Computed values

compound & case & functional & result \\
\hline
monoclinic (P21/c) ZrO₂ with Sc on 6.25% of cation sites and Cl on 3.12% of anion sites & cell and ions relaxed to zero stress, single Zr₃₀Sc₂O₆₂Cl₂ SQS cell & r2SCAN+rVV10 & effective coordination number of Sc 6.1; mean bond length of Sc 2.145 Å; effective coordination number of Zr 6.6; mean bond length of Zr 2.147 Å; effective coordination number of O 3.4; mean bond length of O 2.145 Å \\
antipolar orthorhombic (Pbca) HfO₂ doped with 6.25 cat.% Sc, charge-compensated by oxygen vacancies on 1.56% of the O sites & lattice-matched to the polar phase's (111) plane under -1% biaxial strain, own minimum-energy orientation, cation disorder from a single Hf₃₀Sc₂O₆₃ SQS & r2SCAN+rVV10 & effective coordination number of Sc 6.3; mean bond length of Sc 2.133 Å; effective coordination number of Hf 6.8; mean bond length of Hf 2.125 Å; effective coordination number of O 3.5; mean bond length of O 2.124 Å \\